First-principles data

RPBE gives a single W adatom on the Al(111) surface whose outermost layer is one-quarter Ag (remark: the same calculation in r2SCAN+rVV10 missed its lab check on metal adatoms; the adatom is metastable, as it's lower once it enters or rearranges the surface; functionals disagree on its spin; the added element's arrangement is assumed) an E_ad, free-atom reference (negative for exothermic adsorption) of -3.164 eV.
PBEsol gives a single W adatom on the Cu(100) surface whose outermost layer is one-quarter Cr (remark: the same calculation in r2SCAN+rVV10 missed its lab check on metal adatoms; the adatom is metastable, as it's lower once it enters or rearranges the surface; functionals disagree on its spin; the added element's arrangement is assumed) an E_ad, free-atom reference (negative for exothermic adsorption) of -5.756 eV.
PBEsol predicts that an individual Al adatom on Rh(111) at +3% (tensile) in-plane biaxial strain (remark: the same calculation in r2SCAN+rVV10 missed its lab check on metal adatoms) has an E_ad, free-atom reference (negative for exothermic adsorption) of -4.966 eV.
RPBE predicts that a single Ag adatom on Ir(100) (remark: the same calculation in r2SCAN+rVV10 missed its lab check on metal adatoms) has an E_ad, free-atom reference (negative for exothermic adsorption) of -2.516 eV.
rev-vdW-DF2 predicts that a single Mg adatom on clean GaAs(110) (remark: the same calculation in r2SCAN+rVV10 missed its lab check on metal adatoms) has an E_ad, free-atom reference (negative for exothermic adsorption) of -1.292 eV.
rev-vdW-DF2 predicts that a single Cu adatom on monolayer WS2 (remark: the same calculation in r2SCAN+rVV10 missed its lab check on metal adatoms) has an E_ad, free-atom reference (negative for exothermic adsorption) of -1.121 eV.
r²SCAN+rVV10 predicts that a Hf monomer on Mo(100) (remark: this method missed its lab check on metal adatoms; probably depends on the cell's size; the slab's magnetism may be an artefact) has an E_ad, free-atom reference (negative for exothermic adsorption) of -6.915 eV.
PBEsol predicts that a single Cu atom adsorbed on Ag(111) at a biaxial strain of −1.5% (remark: the same calculation in r2SCAN+rVV10 missed its lab check on metal adatoms) has an E_ad, free-atom reference (negative for exothermic adsorption) of -2.713 eV.